First-principles data

When the neutral V(Cd) defect in beta-CdH2O2 (30-atom supercell) is calculated with r2SCAN+D3(BJ), the net spin moment of the cell is 2 μB and the largest spin moment on one atom is 0.262 μB.